DFT results

Compound & Symmetry & Method & Bulk modulus [GPa] \\
\hline
TiMoN2 & P-6m2 & PET-OMAD-S (machine-learned potential) & 295 \\
CdInGaSe4 & I-4 & DFT (r2SCAN) & 34 \\